According to HSE06, K$_4$P$_4$SiSr$_2$ (Cc, #9) has a calculated energy gap of 1.50 eV.